Computed values

Formula, Symmetry, System, Functional, Remark, E_vac − E_CBM [eV]
monoclinic indium rhodium bromide (InRhBr6), #5, "isolated sheet, 2 layers", rev-vdW-DF2, -, 4.9
tetragonal Ce1 Co1 Ge1 H1, #129, "(100) surface plane, 9.9 Å film", HSE06, -, 3.2
tetragonal magnesium zinc oxide (MgZnO2), #115, "(100) surface plane, 11.3 Å film", r²SCAN, -, 3.4
monoclinic F8 Ge2 Sn1, #12, "isolated sheet, 1 layer", r2SCAN+rVV10+SOC, -, 3.3
rhombohedral bismuth arsenide (BiAs3), #166, "(0001) surface plane, 3.7 Å film", r²SCAN, -, 4.1
monoclinic Bi1 La3 N1 P1, #11, "(110) surface plane, 7.7 Å film", WC, -, 2.5
hexagonal H1 Lu1 Te1, #187, "(11-20) surface plane, 7.7 Å film", r²SCAN, -, 3.4
rubidium potassium beryllium arsenide (Rb2K2BeAs2), -, "(11-20) surface slab, about 8 Å thick (on the ordered crystal's own axes), with Fe for the outermost Be", HSE06, -, 2.2
Zr2Sn3S7Se3, Cm, "sheet, 1 layer", r2SCAN+rVV10, -, 5.3
hexagonal Si1 Sn1, #186, "(11-20) surface plane, 8.4 Å film, hydrogen-capped", r²SCAN, -, 3.1
orthorhombic strontium calcium mercury phosphide (SrCaHgP2), #36, "(110) surface plane, 12.3 Å film", vdW-DF-C09, -, 1.9
monoclinic iridium nickel oxide (IrNiO4), #13, "(001) surface plane, 10.0 Å film", HSE06, doubtful, 6.1